First-principles data

rev-vdW-DF2//r2SCAN+rVV10 gives the ligand transfer F* + Ga(CH3)3 → CH3* + GaF(CH3)2, which hands CH3 to a top Si atom (originally bonded to 3 O and 1 F) on amorphous SiO2 with 4.1 F/nm² (1.45 nm² supercell) (remark: r2SCAN+rVV10 missed its lab check on barriers; one patch of a glass that a learned potential made; the surface is metastable, as it has a lower form) a reaction barrier with respect to the adsorbed reactant of 1.33 eV, a saddle-point energy relative to the separated reactants of 0.83 eV, a reverse reaction barrier with the products still adsorbed of 1.30 eV and an effective barrier including desorption, defined as the largest rise from any state to a later state of 1.33 eV. HSE06-D3(BJ)//r2SCAN+rVV10 with a ωB97M-V cluster correction predicts that the etch step (*Ge)GeH2Cl + HF(g) → *GeH + GeH2ClF(g) (HF breaking the last Ge-Ge back bond) on slab of Ge(111) whose top-layer atoms are each capped with one H (cell area 1.25 nm²) (remark: r2SCAN+rVV10 missed its lab check on barriers) has a reaction barrier measured from the adsorbed initial state of 2.12 eV, a saddle-point energy relative to the separated-reactant asymptote of 1.85 eV and an E(TS) − E(adsorbed products) of 1.92 eV.